First-principles data

The (100) surface plane of orthorhombic Cd<sub>2</sub>OSe in Pnma, #62 (15.0 Å thick film) was studied in r2SCAN, where its electron affinity equals 4.72 eV.
Within PBEsol, an Al<sub>Cd</sub> center (site 3 of 3) in trigonal cadmium mercury telluride CdHgTe<sub>2</sub> in P3m1, #156 (sublattice concentration 1/9) (remark: doubtful) is found to have a substitution energy of 0.39 eV.
Within PBEsol, a Sc<sub>Ti</sub> center in a sheet of titanium chloride TiCl<sub>2</sub> (sublattice concentration 1/12) is found to have a vacuum work function of 4.28 eV.
monoclinic TaNbMoAl<sub>9</sub> intermetallic in Cm, #8 was studied in HSE06, where its average DOS within approximately ±0.4 eV of the Fermi level equals 0.118 states/eV per atom, its spin polarisation in the vicinity of the Fermi level equals 12.14 % and its highest spin moment of any atom equals 0.561 μB.
Within PBEsol, the (100) surface plane of monoclinic Sr<sub>3</sub>PdCu intermetallic in P2<sub>1</sub>/m, #11 (14.1 Å thick film) is found to have a vacuum work function of 3.10 eV.
orthorhombic Cd<sub>2</sub>Sn<sub>4</sub>Te<sub>5</sub>S in Cmmm, #65 was studied in r2SCAN+SOC, where its mean atomic volume equals 30.2 Å³ per atom.
The (110) surface plane of Heusler InNi<sub>2</sub>Mg in Fm-3m, #225 (4.3 Å thick film) was studied in MGGAC, where its vacuum work function equals 3.89 eV.
The (10-10) surface plane of rhombohedral SrAu<sub>2</sub>Cu intermetallic in R-3m, #166 (7.7 Å thick film) was studied in TASK, where its vacuum work function equals 2.84 eV.